Simulation summary

* In₆P₃AsSb₂ (space group P3m1, No. 156): PBEsol formation energy from the elements -0.11 eV atom⁻¹
* wolframite-type ScTaO₄ (space group P2/c, No. 13), under uniaxial strain of +1.2% in the [010] direction: HSE06 length of lattice vector a 4.778 Å, b-axis lattice constant 5.767 Å, c 5.108 Å, density 6.841 g/cm3, mean nearest-neighbour distance 1.953 Å, minimum first-shell coordination distance d_min of Ta 1.892 Å
* Cd₄SSe₃ (space group C2/m, No. 12): r2SCAN ⟨d⟩ from the Cd site to its 6 NNs 2.818 Å
* Hf₂Ti₂Cu₃ (space group P3m1, No. 156): r²SCAN+SOC electronic density of states near the Fermi level (within about 0.2 eV) 1.173 states/eV per atom
* V₃Pt₅ (space group P4/mmm, No. 123): HSE06 theoretical bandgap energy 0.00 eV
* L12 TaCo3 (space group Pm-3m): r2SCAN second-order elastic constant C44 188.8 GPa, Poisson's ratio (Hill) 0.259, longitudinal sound velocity vl (polycrystalline) 6.116 km/s, transverse sound velocity vt of the polycrystalline aggregate 3.487 km/s, Debye temperature ΘD from the average sound velocity 508.4 K
* In₃ScO₆ (space group R3̄, No. 148), shear strain of +1.8% between the [112̄0] and [0001] directions: LDA theoretical bandgap energy 1.83 eV
* C3H5AuClN (space group P21/m), at 1 GPa: evGW0@r²SCAN theoretical minimum vertical band gap 5.949 eV